Sc4SeTe2S3, isolated sheet by MACE-MPA-0 (machine-learned potential) => enthalpy of mixing from the two-dimensional end members Sc4SeTe5 and Sc4SeS5 of the same structure type 29.34 meV atom⁻¹
Te, (10-11)-oriented film, about 10 Å thick, with Se for the outermost Te by HSE06+D3(BJ) (remark: doubtful: the step to a band edge, which was taken from another method's bands, may not hold here) => VBM depth below vacuum 5.38 eV
Ge2N2O (Cmc21), (010) surface, 8.7 Å film by DFT (PBE) => electron affinity χ 4.67 eV
alpha-quartz SiO2 (P3121, no. 152), Al(Si) defect, 1 in 9 by DFT (PBE) => total magnetization of the cell 1 Bohr magnetons, largest on-site spin moment 0.166 Bohr magnetons
MgCd3S4 (P-43m, no. 215) by DFT (PBEsol) => computed largest energy gap near the Fermi level 1.422 eV, computed occupied-unoccupied gap 1.422 eV
Y2FeCo3B4 (C222, no. 21) by DFT (PBEsol) => average nearest-neighbor distance around Fe (CN = 4) 1.965 angstrom
VSnS3Se (Cm, no. 8) by PBE+D3(BJ) => average interlayer spacing 5.604 angstrom
Co4NiPt3B4 (Amm2) by DFT (PBEsol) => ΔEf -0.15 eV/atom
InGaSSe (P63mc, no. 186), isolated sheet, 2 layers by rVV10 (remark: doubtful) => VBM depth below vacuum 5.98 eV
Si5GeN8 (I-4, no. 82) by PBE0@PBE => computed energy band gap 5.89 eV
InMo (Pm-3m, no. 221) by DFT (PBE) => average DOS within approximately ±0.4 eV of the Fermi level 1.191 states/eV per atom, free-carrier plasma energy averaged over all directions 6.027 eV, direction-averaged resistivity scaling figure of merit (ρ0λ) 7.313 10⁻¹⁶ Ω m², ΔH_mix from the Im-3m end members Mo and In 599.8 meV atom⁻¹
NiTiCl6 (R3, no. 146) by rev-vdW-DF2 (remark: doubtful) => hole effective mass mh* harmonically averaged over directions 3.685 m0
HfTiS4 (P2/m, no. 10), isolated sheet, 1 layer by PET-OMat-S (machine-learned potential) (remark: doubtful: it includes the strain energy of another functional's geometry) => ΔEf -1.43 eV/atom
TiNiSi2 (P4/mmm, no. 123) by DFT-LDA => B0 179 GPa
rock-salt SnTe (Fm-3m, no. 225), Bi(Sn) defect, 1 in 16 by r2SCAN meta-GGA => length of lattice vector a 6.376 angstrom, ⟨d⟩ from the doped site to its 6 NNs 3.207 angstrom, per-atom volume change ΔV/V0 0.273 %
L10 PdPt (P4/mmm) by SCAN => cell volume per atom 14.7 Å³ per atom
MgZn2O3 (P3m1, no. 156), N(O) defect (site 3 of 6), 16.7% N by PW91 => total magnetization of the cell 0.968 Bohr magnetons, largest on-site spin moment 0.862 Bohr magnetons
ScGe2SbTe5 (P3m1, no. 156) by TPSS => computed largest energy gap near the Fermi level 0.464 eV, computed occupied-unoccupied gap 0.464 eV
SnPbGe2Si20 (P1, no. 1) by HSE06 hybrid DFT => computed energy band gap 0.73 eV
CsCrS2 (R-3m, no. 166), (11-20) slab, 7.3 Å film by SCAN => magnetic moment per atom 0.75 Bohr magnetons per atom
Sc2TaNbO8 (Immm, no. 71), (001) slab, 10.3 Å film by DFT (PBEsol) => surface energy 0.56 J/m^2
NaC (I41/acd, no. 142), (110) slab, 9.5 Å film by DFT (PBEsol) => computed minimum direct band gap 3.270 eV
Rb2BiAsO6 (Fm-3m, no. 225) by revPBE => ΔEf -0.85 eV/atom
InScN2 (P3m1, no. 156), Cd(Sc) defect, under -1% of biaxial strain in the (0001) plane, 1 in 9 by DFT-LDA => computed largest energy gap near the Fermi level 1.257 eV, computed occupied-unoccupied gap 0.000 eV